Q: What does r2SCAN meta-GGA give for a (100) film of Y3Au2 (about 8 Å thick, with Pt for the outermost Au)?
A: The DOS within ~0.2 eV of E_F is 0.973 states/eV per atom.

Task: estimate the SCAN result for a bismuth atom occupying a tin lattice site (next to 4 Si) in Sn₂Ge₃Si₇ (P3m1) (1 in 6).
Answer: DOS within ~0.4 eV of E_F 0.182 states/eV per atom

Task: estimate the PBE0 result for N substituting for O (4-fold site) in BaPbO3 (Imma) (8.33% N) (remark: doubtful: the moment doesn't fit the electron count, so bands are partly filled on this k-mesh).
Answer: theoretical electronic gap between occupied and empty levels 0.000 eV, net spin magnetisation per cell 1.25 μ_B and maximum site-projected spin moment 0.848 μ_B

Task: estimate the DFT (PBE) result for an arsenic atom occupying a selenium lattice site in hexagonal FeSe (P6₃/mmc) (25% As).
Answer: a 3.792 Å, length of lattice vector c 5.001 Å, average bond length at the dopant site (6 nearest neighbors) 2.497 Å and relative change in mean atomic volume -2.209 %

Task: estimate the rev-vdW-DF2 result for an iron atom occupying a molybdenum lattice site in 3R-MoTe₂ (8.33% Fe).
Answer: net spin magnetisation per cell 1.999 μ_B and maximum site-projected spin moment 1.427 μ_B

Q: What does DFT-LDA give for a neutral Ti-on-V antisite in Ti3V2Si3 (P63/mcm) (32-atom cell)?
A: The DOS within ~0.4 eV of E_F is 0.658 states/eV per atom.

Q: What does HSE06@PBE give for the (101̄1) surface of lonsdaleite (C) (16.4 Å film, hydrogen-capped)?
A: The theoretical direct band gap is 2.777 eV.
As measured, bulk C (diamond, Fd-3m) has a smallest direct gap of 7.4 eV (single crystal, 300 K, type IIa, optical).

Q: What does r2SCAN meta-GGA give for Ca₃La₃Pb₂ (R3̄m)?
A: The a is 7.085 Å and the length of lattice vector c is 18.18 Å.